Calculated properties

formula; space group; functional; formation energy from the elements [eV atom⁻¹]
KMgCl3; Pm-3m; r2SCAN; -2.20
Cs2Ca(CO3)2; R-3m; r2SCAN; -2.13
Mn5GaS8; F-43m; r2SCAN; -0.93
Rb2RuCl4F2; C2/m; r2SCAN+rVV10; -1.92
HfCuAuIn; F-43m; r2SCAN; -0.30
TiPdPt6; P4/mmm; r2SCAN; -0.52
YCdIO6; P-31c; r2SCAN; -1.53
K3CuP2S7; P21/c; r2SCAN+rVV10; -0.89
Mg3Pt4Si2; C2/m; r2SCAN; -0.78
Ba3As2S7; C2/c; r2SCAN+rVV10; -1.41
Ca2LaRhPt2Pb3; Amm2; r2SCAN; -0.82
TlMnFeS3; P-1; r2SCAN; -0.70
AgSe2; C2/m; r2SCAN+rVV10; -0.05
MgFe6As4; P-6m2; r2SCAN; -0.09
Cu2CrF6; Pnnm; r2SCAN+U; -2.22
SrMgCo2Ge2; P-3m1; r2SCAN; -0.30